an O vacancy with added 2 H near the interface of orthorhombic Hf0.5Zr0.5O2(100) on amorphous Al2O3, 0.0 Å into the amorphous Al2O3 from interface 1 by TASK (remark: one site in one model; the same calculation in HSE06 missed its lab check) => defect charge transition energy (+2/0) above the valence band edge of orthorhombic Hf0.5Zr0.5O2 3.30 eV, defect charge transition energy (0/-2) above the valence band edge of orthorhombic Hf0.5Zr0.5O2 4.84 eV